Computed values

Q: What does DFT-r2SCAN give for the Hf–Zn complex (Hf_Ga–Zn_Ga) in monoclinic Ga2O3 (defect charge 0, Ga site with CN = 6, host d(Ga–O) = 1.94–2.07 Å)?
A: The atoms-in-molecules (AIM) charge of one gallium atom 4.7 Å from the defect's center is 2.00 e.

Q: What does DFT-r2SCAN give for Cd on Ga's site next to F on N's site in wurtzite GaN (space group P63mc) (charge +1)?
A: The atoms-in-molecules (AIM) charge of one gallium atom 2.6 Å from the defect's center is 1.63 e, the mean Bader charge per atom for 2 Ga atoms lying 2.7 Å from the defect center is 1.63 e, the mean Bader charge per atom for 3 N atoms lying 2.7 Å from the defect center is -1.57 e, the atoms-in-molecules (AIM) charge of one nitrogen atom 3.0 Å from the defect's center is -1.60 e, the mean Bader charge per atom for 4 N atoms lying 3.3 Å from the defect center is -1.60 e and the mean Bader charge per atom for 2 N atoms lying 3.8 Å from the defect center is -1.61 e.